DFT results

Within DFT (LDA), Ti3In in I4/mmm (remark: doubtful: it includes the strain energy of another functional's geometry) is found to have an energy relative to the Pm3̄m phase of 1.41 meV atom⁻¹. ordered Mg₀.₇₅Zn₀.₂₅O in P4/mmm was studied in PET-OMat-S (machine-learned potential), where its energy relative to the Pm3̄m phase equals 2.47 meV atom⁻¹.